With LDA, we obtain for a neutral phosphorus vacancy (VP) in orthorhombic Al3GaN3P [Amm2] (64-atom supercell, referenced to the pure elements) (remark: doubtful: it includes the strain energy of another functional's geometry) a formation energy E_f of 0.3 eV.
With r²SCAN, we obtain for the (100) face of orthorhombic HgCdOSe [Pca2_1] (d_slab = 16.7 Å) an average distance from each atom to its closest neighbor of 2.286 angstrom, a geometric slab thickness excluding atomic radii of 15.45 angstrom and a minimum atomic pair distance r_min of 2.090 angstrom.
Calculations on indium-site titanium (TiIn) in wurtzite indium monophosphide (1 in every 24 substituted) with r²SCAN yield a total spin magnetic moment of the cell of 1 Bohr magnetons and a max. atomic spin moment ms of 0.778 Bohr magnetons.
With HSE06, we obtain for phosphorus-site nitrogen (NP) in chalcopyrite cadmium germanium diphosphide (1 in every 16 substituted) a lattice constant a of 5.721 angstrom, a lattice parameter c of 10.64 angstrom, an average distance from the impurity site to the 4 nearest atoms of 2.150 angstrom and a lattice volume change on a per-atom basis of -3.231 %.